DFT results

α-aluminium oxide (space group R-3c), C_{O}-C_{O}, charge 0, spin 1, about C1 symmetry, nucleus: Al with 5 O at 1.86 to 2.01 Å and 1 C at 1.98 Å, 1.98 Å from the atom with the most spin, mean of 2 alike by DD-PBE0 on HSE06 geometries (remark: the isotropic part lacks core polarization) -> ²⁷Al Fermi contact coupling A_iso 74.9 MHz, axial part b of the aluminum-27 hyperfine interaction (A∥ = A_iso + 2b) 5.97 MHz
aluminium nitride, substitutional vanadium impurity at the Al site, charge +1, spin 1/2, about Cs symmetry, nucleus: Al with 4 N at 1.87 to 1.93 Å, 3.07 Å from the atom with the most spin, mean of 2 alike by PBEsol on HSE06 geometries (remark: not a gapped ground state in this method; sensitive to the k-mesh; the isotropic part lacks core polarization) -> ²⁷Al Fermi contact coupling A_iso 15.3 MHz, axial part b of the aluminum-27 hyperfine interaction (A∥ = A_iso + 2b) 1.10 MHz